First-principles data

| Compound | Symmetry | System | Method | Remark | Electron effective mass [electron masses] |
|---|---|---|---|---|---|
| Mg2Pb3Se3Te2 | Imm2 | - | TASK | - | 0.28 |
| Hf₄Se₇S | Pm | - | r²SCAN+D3(BJ) | doubtful | 0.46 |
| Li₂TeCl₆ | P-31m | 2D slab, N = 2 layers | r²SCAN+D3(BJ)-ATM | - | 1.08 |
| CsSnBiI₅Br | Cc | - | GGA-PBEsol | - | 0.46 |
| PbHg₃Se₄ | Pmn2₁ | - | r²SCAN | - | 0.83 |
| Sr2SiGeH12 | R-3m | - | GGA-PBEsol | - | 0.29 |
| CsCuSe | Cmcm | - | mBEEF | - | 0.43 |
| Li2YO6I | R-3 | - | LDA | - | 1.02 |
| BeMg3S4 | I-42m | - | r²SCAN | - | 0.43 |
| zirconium disulphide (ZrS₂) | R-3m | - | rVV10 | - | 0.57 |
| In₆AlGaPtO₈ | F-43m | - | mBJ | - | 0.21 |
| SrCa₅S₆ | C2/m | - | r²SCAN | doubtful | 0.42 |
| Tl₂HgBr₄ | C2/m | - | AM05 | doubtful: it relaxed to a cell whose proportions differ from the given one's by over 8% | 0.63 |
| BaSrBiAt | R3m | - | HSE06 | - | 0.16 |
| ScAlTa2O8 | Cmmm | - | r²SCAN | doubtful | 1.09 |
| HfZr₃Mn₄Rh₄Ge₄ | P-43m | - | r²SCAN | - | 1.88 |
| SnHg₃Se₄ | I-42m | - | r²SCAN+D3(BJ)-ATM+SOC | doubtful: the gap is so narrow that the bands may be inverted | 0.24 |
| Ac₄Cu₄O₄SeS₃ | I4mm | - | r²SCAN | - | 0.36 |
| CsRbAs3 | Fmmm | - | LDA | doubtful: the gap is so narrow that the bands may be inverted | 0.45 |
| SnTeS₄ | C2/m | 2D slab, N = 2 layers | SG4 | - | 0.40 |
| PbAt₂ | R-3m | - | rev-vdW-DF2 | - | 0.20 |
| lithium silicofluoride (Li₂SiF₆) | P321 | - | optB88-vdW | - | 0.67 |
| Ge₂PtS₂Te₂ | C2/m | 2D slab, 1 layer thick | rVV10 | - | 0.27 |
| Ti4FeRu3Al8 | P-43m | - | vdW-DF2 | doubtful: the gap is so narrow that the bands may be inverted | 0.42 |